low-density amorphous structure of InGaZnO4 at 5.24 grams per cubic centimetre, O atom (bonded to 2 In and 1 Zn at 2.00 to 2.08 Å), no defects, quench #8 by LAK on r²SCAN geometries (remark: such values missed their lab check; a learned potential made the glass) -> ¹⁷O NMR quadrupolar coupling parameter C_Q 5.74 MHz